At the PBE level, a (0001) film of silver (roughly 7 angstroms thick) shows a unit-cell edge length a of 2.913 Å, an average nearest-neighbor distance of 2.913 Å and a z_max − z_min of the atomic positions of 4.790 Å.

According to PBE+D4, a (001)-oriented orthorhombic sodium sulfide surface (Pnma) (d_slab = 12.5 Å) (remark: doubtful: it includes the strain energy of another functional's geometry) has a γ_surf of 0.45 J m⁻².